1. La2PdO2 (I4/mmm), (100) surface, 3.9 Å film: AM05 theoretical Eg (direct) 1.400 eV
2. In4Se3S (Pmm2), neutral Li interstitial, 32 atoms per supercell, pure elements as reference: rev-vdW-DF2 (remark: doubtful: it includes the strain energy of another functional's geometry) E_f -0.73 eV
3. Sc2RuNi (Fm-3m), (110) facet, d_slab = 6.7 Å: DFT-r2SCAN surface energy γ 1.89 J m⁻²
4. Mg2Cd3Hg3Se2Te6 (P1): GAM (remark: doubtful: it includes the strain energy of another functional's geometry) ΔE_mix vs. Cm MgCd3SeTe3 and Cm MgHg3SeTe3 1.397 meV atom⁻¹